Calculated properties

Calculations on the reaction CH3CH2CH2CH2* → CH3CH2CH2CH* + H* on Ru(10-11) with harmonic transition-state theory on rev-vdW-DF2 (remark: this method missed its lab check on barriers) yield a log10 k_fwd (s⁻¹) at 200 °C of 10.2, a log10 k_fwd (s⁻¹) at 300 °C of 10.7, a log10 k_fwd (s⁻¹) at 400 °C of 11.1 and a log10 k_b (s⁻¹ per site, unit coverages) at 300 °C of 6.0.
With harmonic transition-state theory on r²SCAN+rVV10//rev-vdW-DF2, we obtain for the reaction Mo((CH3)3CN)2Cl2* + B* → Mo((CH3)3CN)2Cl* + BCl* on Mo(110) (remark: the same calculation in rev-vdW-DF2 missed its lab check on barriers; the barrier may be far too high, as the path may not begin at the reactant's lowest pose) a log10 of the forward reaction rate per site in s⁻¹ at unit coverages and 200 °C of 1.3, a log10 of the forward reaction rate per site in s⁻¹ at unit coverages and 300 °C of 3.2, a log10 of the forward reaction rate per site in s⁻¹ at unit coverages and 400 °C of 4.6 and a log10 k_b (s⁻¹ per site, unit coverages) at 300 °C of 8.0.